DFT results

Task: estimate the HSE result for an adatom of H on free-standing monolayer 1T-HfSe2 (remark: such sites, shapes and spins missed their lab check).
Answer: height of the H atom above the sheet's outer atomic plane (charge -1) 0.62 Å and Bader charge of the H atom (charge -1) -0.37 e